At the DFT-r2SCAN level, orthorhombic AlVO4 (aluminum orthovanadate) (Cmcm) shows a shear elastic modulus of 76 GPa and an elastic modulus of 188 GPa. According to DFT-r2SCAN, CuIn3P2S2 (Fmm2) has a shear elastic modulus of 31 GPa and an elastic modulus of 80 GPa. According to r²SCAN+rVV10, orthorhombic SiSe (silicon monoselenide) (Cmc21) has a shear elastic modulus of 21 GPa and an elastic modulus of 51 GPa. At the DFT-r2SCAN level, orthorhombic niobium antimonide (NbSb) (Cmcm) shows a shear elastic modulus of 73 GPa and an elastic modulus of 185 GPa.